Calculated properties

According to rev-vdW-DF2, the reaction SiClOH* → SiOH* + Cl* on Si-terminated Mo5Si3(110) (remark: not checked against measurements) has a ΔE_rxn (species adsorbed separately) of -0.33 eV.

At the r2SCAN+rVV10//rev-vdW-DF2 level, scission of surface-bound CH3NCCH2 into surface-bound CH3N and CH2C on the Al/Sc termination of Al3Sc(111) (remark: not checked against measurements) shows a ΔE_rxn (species adsorbed separately) of -0.58 eV.

At the optB88-vdW//rev-vdW-DF2 level, the reaction Ir(EtCp)(chd)* → Ir(chd)* + (EtCp)* on Ir(211) (chd: 1,3-cyclohexadiene) (remark: this method puts whole depositions too far uphill) shows a ΔE_rxn (species adsorbed separately) of -1.41 eV.

At the RPBE//r2SCAN+rVV10 level, the reaction SnCl4(g) → SnCl3* + Cl* (dissociative adsorption) at two neighbouring atoms of a step's edge (bare Si and bare Si) on Si(001)-(2×1):H surface with SB steps of the nonrebonded type, bare only at the reaction site (surface supercell of 4.73 nm²) (remark: not checked against measurements) shows a reaction energy at the most stable site found, from separated reactants to product of -1.80 eV.

At the rev-vdW-DF2 on r2SCAN+rVV10 geometries level, the reaction Si-O + HF → Si-F + H-O of one molecule with one Si-O bond in amorphous SiOCN with 11 at.% H (Si40O40N18C10H14 model) (single representative site, bond length 1.63 Å, bond angle 126° at the leaving O, nearest neighbors 2 O, 1 N and 1 C for the attacked Si and 2 Si for the leaving O) (remark: the same calculation in r2SCAN+rVV10 missed its lab check on reaction energies; the glass is a bond-switching model; the attacked bond doesn't fully break) shows an energy of the product minus that of the free molecule plus the empty glass of 0.57 eV.

At the RPBE//rev-vdW-DF2 level, bond cleavage in CHNH2* yielding CHNH* + H* on ε-TaN(10-11) terminated by N atoms (remark: not checked against measurements) shows a ΔE_rxn (species adsorbed separately) of -1.13 eV.

According to r2SCAN+rVV10, the reaction O-H* + MoOCl4 → O-MoOCl3* + HCl at a full inhibitor layer of butylphosphonic acid (bound by BuPO3H2 + OH* → PC4H10O3* + H2O; 3.4 per nm²) on a-SiO2 slab with 4.1 surface OH per nm² (supercell area of 1.45 nm²) (remark: not checked against measurements; one patch of a glass that a learned potential made; the slab has a lower form) has a reaction energy from the separated reactants to the separated products of 0.92 eV.

At the optB88-vdW//rev-vdW-DF2 level, the reaction MoO2(NH3)Br* → MoO2(NH3)* + Br* on Mo/N-terminated β-Mo2N(001) (remark: this method puts whole depositions too far uphill) shows a ΔE_rxn (species adsorbed separately) of -0.47 eV.

According to HSE06-D3(BJ)//r2SCAN+rVV10, the reaction O-H* + AlMe2(OiPr) → O-AlMe(OiPr)* + CH4 (AlMe2(OiPr) = isopropoxodimethylaluminium) on a-Al2O3 slab with 7.2 surface OH per nm² (supercell area of 1.11 nm²) (remark: not checked against measurements; one patch of a glass that a learned potential made; the slab has a lower form) has a final-state energy with products adsorbed, relative to reactants at infinite separation of -3.39 eV, a reaction energy from the separated reactants to the separated products of -3.25 eV and a reaction energy for desorption of the gaseous product of 0.14 eV.

According to RPBE//rev-vdW-DF2, the conversion of H2O* and Br* into HBr* and OH* over the silicon-terminated (10-11) facet of hexagonal MoSi2 (remark: not checked against measurements; the surface itself rearranges) has a ΔE_rxn (species adsorbed separately) of 0.31 eV.

According to RPBE//rev-vdW-DF2, CH3I(ads) → CH3(ads) + I(ads) on the W(110) surface (remark: not checked against measurements) has a ΔE_rxn (species adsorbed separately) of -1.90 eV.

According to optB88-vdW//rev-vdW-DF2, the reaction Ru(hfac)2* + O* → Ru(CF3C(O)CC(CF3)O)(hfac)* + OH* on Ru(0001) (hfac: hexafluoroacetylacetonate) (remark: this method puts whole depositions too far uphill) has a ΔE_rxn (species adsorbed separately) of 0.90 eV.

According to optB88-vdW//rev-vdW-DF2, the reaction Ti(N(CH3)2)3(Cp)* → Ti(N(CH3)2)2(Cp)* + N(CH3)2* on N/Ti-terminated TiN(100) (remark: this method puts whole depositions too far uphill) has a ΔE_rxn (species adsorbed separately) of -1.63 eV.

At the ωB97M-V//r2SCAN+rVV10 level, the reaction O-H* + Hf(NMe2)4 → O-Hf(NMe2)3* + HNMe2 (Hf(NMe2)4 = tetrakis(dimethylamido)hafnium) at a full inhibitor layer of 3-hexyne (bound by hexyne + H* → C6H11*; 2.5 per nm²) on a-HfO2 slab with 6.7 surface OH per nm² (supercell area of 1.19 nm²) (remark: not checked against measurements; a surface atom is drawn up, over an unknown barrier; one patch of a glass that a learned potential made) shows a final-state energy with products adsorbed, relative to reactants at infinite separation of -0.43 eV and a reaction energy from the separated reactants to the separated products of 0.15 eV.

At the optB88-vdW//rev-vdW-DF2 level, the conversion of Al(N(CH3)2)Cl2(ad) to Al(N(CH3)2)Cl(ad) + Cl(ad) on the mixed Al/Co termination of CoAl(110) (remark: this method puts whole depositions too far uphill) shows a ΔE_rxn (species adsorbed separately) of -0.20 eV.

At the rev-vdW-DF2 level, the reaction CHCHCHCHCO* + O* → CCHCHCHCO* + OH* on Co(0001) (remark: not checked against measurements) shows a ΔE_rxn (species adsorbed separately) of 0.20 eV.

According to RPBE//rev-vdW-DF2, CHCHCHC(a) → CCHCHC(a) + H(a) on IrAl(110)-Al/Ir (remark: not checked against measurements) has a ΔE_rxn (species adsorbed separately) of -0.19 eV.

At the rev-vdW-DF2 level, the surface reaction Rh(C2H5)F5_ads → RhF5_ads + C2H5_ads over Rh(111) (remark: this method puts whole depositions too far uphill) shows a ΔE_rxn (species adsorbed separately) of -0.42 eV.

At the optB88-vdW//rev-vdW-DF2 level, the reaction SiCl* + H* → HCl* + Si* on Si-terminated MnP-type RhSi(011) (axes b < a < c) (remark: not checked against measurements) shows a ΔE_rxn (species adsorbed separately) of 1.00 eV.

At the r2SCAN on r2SCAN+rVV10 geometries level, the reaction Si-O + H2O → Si-OH + H-O of one molecule with one Si-O bond in a-SiO2 (1 OH per 6 Si, Si36O75H6 supercell) (single reaction site picked for a low TS: breaking bond 1.64 Å, first shell of attacked Si 4 O, first shell of leaving O 2 Si, angle at leaving atom 120°) (remark: the same calculation in r2SCAN+rVV10 missed its lab check on reaction energies; the glass is a bond-switching model) shows an energy of the product minus that of the free molecule plus the empty glass of -0.32 eV.

At the r2SCAN+rVV10//rev-vdW-DF2 level, the TiSi2(131) surface step SiHF2(ad) → SiF2(ad) + H(ad) (Strukturbericht C54, Si/Ti-terminated, cell edges a < b < c) (remark: not checked against measurements) shows a ΔE_rxn (species adsorbed separately) of 0.18 eV.

At the HSE06-D3(BJ)//r2SCAN+rVV10 level, the reaction [C2H3O2]* + MoO2Cl2 → Cl* + [C2H3O2]MoO2Cl* at a full inhibitor layer of acetic acid (bound by AcOH + OH* → C2H3O2* + H2O; 4.1 per nm²), less one molecule per cell, on a-TiO2 slab with 4.1 surface OH per nm² (supercell area of 1.46 nm²) (remark: not checked against measurements; one patch of a glass that a learned potential made) shows a final-state energy with products adsorbed, relative to reactants at infinite separation of -0.58 eV.

At the r2SCAN+rVV10 level, the reaction [CHO2]* + HfCp(NMe2)3 → NMe2* + [CHO2]Hf(C5H5)(NMe2)2* (HfCp(NMe2)3 = (cyclopentadienyl)tris(dimethylamido)hafnium) at a full inhibitor layer of HCOOH (bound by HCOOH → CHO2* + ½ H2; 6.7 per nm²) on bare copper(111) (supercell area of 1.48 nm²) (remark: not checked against measurements; a surface atom is drawn up, over an unknown barrier) shows a final-state energy with products adsorbed, relative to reactants at infinite separation of 0.09 eV.

According to rev-vdW-DF2, CH3CH2OH* → CH3CHOH* + H* on Mo(110) precovered with 10.7 F/nm² (A = 1.12 nm²) (remark: not checked against measurements; the layer rearranges into a higher form than its reference, and a lower one may exist; the layer has a lower arrangement that the search missed) has a ΔE_rxn (species adsorbed separately) of 0.24 eV.